MgCaCl4 (space group P2/m) by PBE+D3(BJ) -> average nearest-neighbor distance at the 6-coordinate Ca site 2.713 angstrom
Ca5Zn2O7 (space group C2/m) by PBEsol -> average nearest-neighbor distance at the 6-coordinate Ca site 2.348 angstrom